According to hybrid DFT (HSE06), an interstitial Fe atom in ordered Ga₀.₅Al₀.₅Sb in No. 115 (an ordered alloy) (remark: this charge state isn't settled) has a distance from the Fe atom to its nearest neighbour, Ga (charge +1) of 2.64 Å.